First-principles data

rev-vdW-DF2 run on the sublimation 1/4 Mg4(OiPr)4(Me)4(s) → MgC4H10O(g), molecular crystal, space group P2/c, 2 formula units per primitive cell (remark: this method missed its lab check on differences between like compounds; probably too high, as the crystal has no thermal expansion or disorder) finished: molar sublimation entropy Δ_subS_m(298 K, 1 bar) = 226 J/(mol K)